Simulation summary

Ti2Rh (#139), (001) slab, 4.8 Å thick film
functional: DFT-HSE06
work function Φ: 3.73 eV

SrCuP (#187), (11-20) slab, 14.1 Å thick film
functional: DFT-r2SCAN
work function Φ: 2.94 eV

IrRhZnSn (F-43m), (110) surface, 8.8 Å film
functional: r2SCAN+SOC
work function Φ: 4.87 eV

Ta2Ir2AlSb (#122), (110) slab, 8.6 Å thick film
functional: DFT (LDA)
work function Φ: 4.62 eV